DFT results

crystal; space group; functional; result
KAuZrTe2Se; P21/m; r2SCAN+rVV10; "average atomic basin volume of potassium from Bader analysis 21.3 Å³; average atomic basin volume of gold from Bader analysis 23.1 Å³; average atomic basin volume of zirconium from Bader analysis 14.4 Å³; average atomic basin volume of tellurium from Bader analysis 39.6 Å³; average atomic basin volume of selenium from Bader analysis 35.0 Å³"
trigonal Mn2LiRb3Cl8; #164; r2SCAN+U+rVV10; "average atomic basin volume of rubidium from Bader analysis 28.9 Å³; average atomic basin volume of lithium from Bader analysis 3.6 Å³; average atomic basin volume of manganese from Bader analysis 13.8 Å³; average atomic basin volume of chlorine from Bader analysis 34.7 Å³"
RbPuGeSe3; P21/m; r2SCAN+rVV10; "average atomic basin volume of rubidium from Bader analysis 28.3 Å³; average atomic basin volume of plutonium from Bader analysis 21.5 Å³; average atomic basin volume of germanium from Bader analysis 19.8 Å³; average atomic basin volume of selenium from Bader analysis 37.4 Å³"
cubic SnInNb6; #200; DFT-r2SCAN; "average atomic basin volume of niobium from Bader analysis 17.7 Å³; average atomic basin volume of indium from Bader analysis 20.8 Å³; average atomic basin volume of tin from Bader analysis 22.2 Å³"